LuOSe [C2/m, No. 12] (element: Se) was studied in r2SCAN, harmonic, where its r2SCAN rms vibrational amplitude of Se per Cartesian direction at 298 K equals 0.081 Å.